Calculated properties

At the r²SCAN level, Al$_2$VLa (Cmcm, #63) shows a maximum magnetic moment on an individual atom of 2.21 μ_B, a μ_0M_s of 0.00 T, an abs((N_↑ − N_↓)/(N_↑ + N_↓)) at E$_F$ of 0.00 % and an energy of the lowest non-ferromagnetic order relative to the ferromagnetic state of -205 meV per magnetic atom. According to r²SCAN, AuV$_2$Ge (P1, #1) has an enthalpy of formation of -0.26 eV per atom. At the r²SCAN level, ZnO (Cmmm) shows a G-modulus of 36 GPa and an elastic modulus (E) of 100 GPa. As measured, ZnO (hexagonal, P63mc) has a shear modulus of 45 GPa (polycrystal, 293 K). As measured, ZnO (wurtzite, P63mc) has a Young's modulus of 124 GPa (Voigt average from measured single-crystal stiffnesses). At the r²SCAN+rVV10 level, GeTaWS7 (P2/m) (remark: the magnetic order is undecided) shows a maximum magnetic moment on an individual atom of 0.26 μ_B, a μ_0M_s of 0.00 T, an abs((N_↑ − N_↓)/(N_↑ + N_↓)) at E$_F$ of 0.00 % and an energy of the lowest non-ferromagnetic order relative to the ferromagnetic state of -3 meV per magnetic atom. According to r²SCAN+rVV10, Cu$_2$Ge$_2$MoTe$_5$ (P1, #1) has an enthalpy of formation of -0.12 eV per atom. According to r²SCAN, Zn$_2$RhCo (I4/mmm, #139) has a volume per atom of 12.9 Å3/atom. According to r²SCAN, Ga6Se (P-3m1) has a volume per atom of 21.2 Å3/atom. At the r²SCAN level, La$_2$SrTe$_4$ (I$\bar{4}$2d, #122) shows an enthalpy of formation of -1.92 eV per atom.